Q: What does BLYP give for tetragonal FeCo3PtNi3 (P4mm)?
A: The magnetic moment is 1.26 μB/atom.

Task: estimate the AM05 result for cubic CoFe (Pm-3m).
Answer: magnetic moment 2.25 μB/atom
Measurements on CoFe (Pm-3m) find a saturation moment per atom of 2.5 μB (ordered CsCl type, 298 K, atomically ordered, approximate value).

Q: What does LDA give for rhombohedral BiNiO3 (R3c) (collinear AFM, moments changing sign from one (0001) plane to the next) (remark: doubtful)?
A: The magnetic moment is 0.00 μB/atom.

Task: estimate the PBEsol result for MnZn (Pm-3m) (+1% biaxial strain in the (110) plane).
Answer: magnetic moment 1.40 μB/atom

Task: estimate the PBE+U result for a sheet of CoBrCl.
Answer: magnetic moment 1.00 μB/atom

Q: What does PBEsol give for tetragonal MnCo7 (P4/mmm) (+4.5% uniaxial deformation along [100], cell otherwise fixed)?
A: The magnetic moment is 1.64 μB/atom.

Q: What does PBE give for tetragonal Ba2CoS2Br2 (I4/mmm) (collinear AFM, moments changing sign from one (001) plane to the next) (remark: doubtful)?
A: The magnetic moment is 0.00 μB/atom.

Task: estimate the PBE+U result for rhombohedral Fe3TeO6 (R3) (uniaxial strain ε = +1.5% along [0001]).
Answer: magnetic moment 0.40 μB/atom